According to HISS, AgCu5 (110) [P4/mmm, No. 123] (7.5 Å film) has a calculated band gap of 0.00 eV. According to PBEsol, CsCuF3 [P4/mbm, No. 127] has a calculated band gap of 0.00 eV. At the HSEsol+SOC level, LaAsP (010) [P2_1/c, No. 14] (13.4 Å film) shows a calculated band gap of 0.00 eV. According to HSE06, Ta4AuSiC2 [P-6m2, No. 187] has a calculated band gap of 0.00 eV. At the SCAN+rVV10 level, IrSbS (010) [Pca2_1, No. 29] (18.1 Å film) shows a calculated band gap of 0.38 eV. At the PBEsol level, CrAl2 [I4_1/amd, No. 141] shows a calculated band gap of 0.00 eV. At the HSE06 level, CuHg2BS4 [C2, No. 5] shows a calculated band gap of 1.27 eV. At the HSE06 level, Cd5S2Se2Te (010) [Cm, No. 8] (4.3 Å film) shows a calculated band gap of 2.89 eV. At the r2SCAN level, Mg3PtPd2Ga3 [P-62m, No. 189] shows a calculated band gap of 0.00 eV. At the r2SCAN+rVV10 level, a nanosheet of Hf3S2SeTe3 [P31m, No. 157] (3 layers) (remark: doubtful: the gap is so narrow that the bands may be crossed or inverted) shows a calculated band gap of 0.12 eV. At the HSE06 level, Ti2Ni2Al (100) [P4/mbm, No. 127] (10.1 Å film) shows a calculated band gap of 0.00 eV. At the HSE06@PBE level, Bi2SeSCl2 [Pmc2_1, No. 26] shows a calculated band gap of 2.49 eV. At the PBEsol level, Cu2SiS3 [Cmc2_1, No. 36] shows a calculated band gap of 1.21 eV. When Cu2SiS3 (phase not stated) is measured, the band gap is 2.56 eV. At the PBEsol level, the (001) surface of CoCu8 [I4/mmm] (5.3 Å film) shows a calculated band gap of 0.00 eV. According to HSE06, Al2GeTe [I-42d, No. 122] has a calculated band gap of 1.65 eV. At the HSE06 level, ordered LaAs0.5Sb0.5 [P4/mmm, No. 123] shows a calculated band gap of 0.00 eV. At the HSE06@PBE level, antifluorite magnesium germanide (111) (11.0 Å film) shows a calculated band gap of 0.96 eV. Measurements on bulk Mg2Ge (antifluorite, Fm-3m) find a band gap of 0.54 eV (298 K, indirect). According to HISS, Ag2Al6As3PTe4 [Fmm2, No. 42] has a calculated band gap of 1.71 eV. At the HSE03 level, the (0001) surface of Ag8Cu [P-31m] (20.8 Å film) shows a calculated band gap of 0.00 eV. According to PBEsol+DMFT, a nanosheet of ZrTi2Te6 [P-31m, No. 162] (1 layer) has a calculated band gap of 0.00 eV. At the HSE06 level, the (11-20) surface plane of magnesium oxide (MgO) [P6_3mc, No. 186] (4.9 Å film) shows a calculated band gap of 4.14 eV. As measured, bulk MgO (rock-salt, Fm-3m) has a band gap of 7.8 eV (approximate). At the LC-ωPBE level, W3Se3S2Te [Cm, No. 8] shows a calculated band gap of 5.24 eV. At the PBEsol level, KAuSe2 [P4/mbm] shows a calculated band gap of 0.78 eV. At the HSE06 level, MgPt2Zn2Ga2 (11-20) [R-3m, No. 166] (10.8 Å film) shows a calculated band gap of 0.00 eV.